DFT results

We ran r2SCAN on a Ga atom (bonded to 4 O; 2.83 Å from the defect) at interstitial H (charge -1; as H on metal; nearest metals Zn at 1.8 Å, In at 1.9 Å, In at 2.8 Å, Ga at 2.8 Å and In at 3.1 Å) in amorphous InGaZnO4 of low density (5.24 g/cm³) (remark: such values missed their lab check; a learned potential made the glass; usually not the lowest form at this charge) and found that its ⁷¹Ga C_Q is 16.1 MHz and its EFG asymmetry parameter η is 0.75.
We ran LAK on r2SCAN geometries on a Ga atom (bonded to 5 O; 3.63 Å from the defect) at an O vacancy (charge 0; the missing O was bonded to 1 Ga and 3 Zn; nearest metals Zn at 1.5 Å, Zn at 1.6 Å, Zn at 1.6 Å, Ga at 2.7 Å and In at 3.5 Å) in amorphous indium gallium zinc oxide with an atomic ratio of In:Ga:Zn = 1:2:1 (remark: such values missed their lab check; a learned potential made the glass; the sign means little, as η is near 1) and found that its ⁷¹Ga C_Q is 8.5 MHz.
When a Ga atom (bonded to 4 O; 3.98 Å from the defect) at interstitial H (charge -1; as H on metal; nearest metals Zn at 1.7 Å, Zn at 1.7 Å, Ga at 2.8 Å, Ga at 3.0 Å and Ga at 3.4 Å) in amorphous indium gallium zinc oxide with an atomic ratio of In:Ga:Zn = 1:3:2 is calculated with r2SCAN (remark: such values missed their lab check; a learned potential made the glass; usually not the lowest form at this charge), the ⁷¹Ga C_Q is 17.6 MHz and the EFG asymmetry parameter η is 0.68.
When a Ga atom (bonded to 5 O; 3.27 Å from the defect) at an O vacancy (charge +2; the missing O was bonded to 3 Ga; nearest metals Ga at 2.2 Å, Ga at 2.3 Å, Ga at 2.7 Å, Ga at 3.3 Å and Ga at 3.8 Å) in amorphous Ga2O3 is calculated with LAK on r2SCAN geometries (remark: such values missed their lab check; a learned potential made the glass), the ⁷¹Ga C_Q is 7.9 MHz.
When a Ga atom (bonded to 4 O at 1.79 to 1.88 Å) in amorphous In-Ga-Zn oxide (In:Ga:Zn = 2:1:2) (defect-free, quenched sample 3) is calculated with LAK on r2SCAN geometries (remark: such values missed their lab check; a learned potential made the glass), the ⁷¹Ga C_Q is -17.7 MHz.
When a Ga atom (bonded to 4 O; 3.57 Å from the defect) at an O vacancy holding one H (charge +1; as H on metal; the missing O was bonded to 1 In, 1 Ga and 2 Zn; nearest metals Ga at 1.9 Å, Zn at 2.0 Å, Zn at 2.4 Å, In at 2.8 Å and Zn at 3.6 Å) in amorphous indium gallium zinc oxide with an atomic ratio of In:Ga:Zn = 1:3:6 is calculated with r2SCAN (remark: such values missed their lab check; a learned potential made the glass), the ⁷¹Ga C_Q is 22.9 MHz and the EFG asymmetry parameter η is 0.58.
We ran r2SCAN on a Ga atom (bonded to 5 O at 1.83 to 2.16 Å) in amorphous indium gallium zinc oxide with an atomic ratio of In:Ga:Zn = 3:2:1 (undefected host, quenched structure no. 1) (remark: such values missed their lab check; a learned potential made the glass; the sign means little, as η is near 1) and found that its ⁷¹Ga C_Q is 17.2 MHz and its EFG asymmetry parameter η is 0.96.
We ran LAK on r2SCAN geometries on a Ga atom (bonded to 5 O; 3.71 Å from the defect) at interstitial H (charge +1; as a hydroxyl; nearest metals Ga at 2.3 Å, Ga at 2.5 Å, Zn at 2.6 Å, In at 2.7 Å and Zn at 3.2 Å) in amorphous indium gallium zinc oxide with an atomic ratio of In:Ga:Zn = 2:2:1 (remark: such values missed their lab check; a learned potential made the glass) and found that its ⁷¹Ga C_Q is 16.6 MHz.
When a Ga atom (bonded to 4 O at 1.85 to 1.89 Å) in non-crystalline Ga-Zn oxide of metal composition Ga:Zn = 5:1 (undefected host, quenched structure no. 1) is calculated with HSE06 on r2SCAN geometries (remark: such values missed their lab check; a learned potential made the glass), the ⁷¹Ga C_Q is -14.6 MHz.
We ran LAK on r2SCAN geometries on a Ga atom (bonded to 5 O; to 4 O without the defect; 3.70 Å from the defect) at an O vacancy (charge +2; the missing O was bonded to 2 In and 1 Ga; nearest metals In at 2.1 Å, In at 2.4 Å, Ga at 2.6 Å, Ga at 3.6 Å and In at 3.7 Å) in non-crystalline In-Ga oxide of metal composition In:Ga = 1:1 (remark: such values missed their lab check; a learned potential made the glass; includes a lasting rearrangement of the glass) and found that its ⁷¹Ga C_Q is 20.0 MHz.
We ran LAK on r2SCAN geometries on a Ga atom (bonded to 4 O; to 5 O without the defect; 3.07 Å from the defect) at interstitial H (charge -1; as H on metal; nearest metals In at 1.7 Å, In at 2.1 Å, Zn at 2.9 Å, Ga at 3.0 Å and In at 3.1 Å) in amorphous indium gallium zinc oxide with an atomic ratio of In:Ga:Zn = 4:2:3 (remark: such values missed their lab check; a learned potential made the glass; usually not the lowest form at this charge) and found that its ⁷¹Ga C_Q is -19.2 MHz.
When a Ga atom (bonded to 5 O; 3.70 Å from the defect) at an O vacancy (charge 0; the missing O was bonded to 2 In and 2 Ga; nearest metals Ga at 1.5 Å, In at 1.9 Å, In at 2.3 Å, Ga at 2.5 Å and Ga at 3.4 Å) in non-crystalline In-Ga oxide of metal composition In:Ga = 1:2 is calculated with LAK on r2SCAN geometries (remark: such values missed their lab check; a learned potential made the glass; the sign means little, as η is near 1), the ⁷¹Ga C_Q is 9.4 MHz.